reaction MoP* → Mo* + P* on Mo/N-terminated β-Mo2N(001)
functional: harmonic transition-state theory on rev-vdW-DF2
remark: this method missed its lab check on barriers
log10(kf/s⁻¹) at 200 °C: 7.0
log10(kf/s⁻¹) at 300 °C: 8.0
log10(kf/s⁻¹) at 400 °C: 8.7
log10 kb (s⁻¹ per site, unit coverages) at 300 °C: 7.9

the gas-phase protolysis NbCl4I + HI → NbCl3I2 + HCl
functional: ωB97X-D3(BJ)
activation entropy ΔS‡ at 298 K and 1 bar for the singlet pathway from isolated reactants: -153.1 J/(mol K)
zero-point energy correction to the activation enthalpy from separated reactants (singlet pathway): -2.6 kJ/mol

Nb transport along the coincidence interface of Ru(0001) with TiN(111), Ti-terminated, matched at 16:13 surface cells, rotated by 13.9°, TiN strained by 0.3% and 0.3%
functional: GGA-PBEsol
remark: the same calculation in r2SCAN missed its lab check; an idealized interface
segregation energy referenced to the solute's lowest-energy site in bulk Ru (negative values favor segregation): -0.19 eV

α-cristobalite SiO2(101) with 4.9 single silanols per nm², surface O atom (bonded to H and Si, and to Ni of the adsorbate; 0.4 Å below the adsorbate-free surface's top heavy atom) beside the adsorbed product of the step O-H* + Ni(iPr-amd)2 → O-Ni(iPr-amd)* + HiPr-amd (iPr-amd = N,N'-diisopropylacetamidinato), coverage 0.61 per nm²
functional: PBEsol ΔSCF on r2SCAN+rVV10 geometries
remark: its lab check passed, but had no case like this; the product may have lower forms
binding energy Eb of the oxygen 1s level with respect to the vacuum level of the surface without adsorbates (calibrated to one measured line): 539.06 eV
O 1s binding energy shift relative to the substrate peak: 1.11 eV